r2SCAN+rVV10 predicts that the reaction Nb-O + HF → Nb-F + H-O of one molecule with one Nb-O bond in Nb2O5 (amorphous) (at a typical 1.9 Å bond making Nb–O–Nb angles of 106° and 131°, target Nb bonded to 6 O, leaving O to 3 Nb) (remark: a learned potential made the glass; other bonds change too) has a zero-point correction to the energy of the molecule beside the bond before it reacts (relative to the free gas and the empty glass) of 0.06 eV.
PBEsol on rescaled r2SCAN geometries predicts that a suspended (101)-oriented film, 1.76 nm in thickness, of Ta2Si in I4/mcm (atomic layers: 27, termination: Ta on Si (both faces), unrelaxed first interlayer spacing: 0.34 Å, temperature: 300 K, current direction: [010]) (remark: not checked against measurements) has a ballistic conductance per width (Fermi level shifted by -0.2 eV) of 4.84 G₀/nm, a ballistic conductance per width (Fermi level shifted by -0.1 eV) of 4.80 G₀/nm, a ballistic conductance per width (Fermi level shifted by +0.1 eV) of 4.38 G₀/nm and a ballistic conductance per width (Fermi level shifted by +0.2 eV) of 5.08 G₀/nm.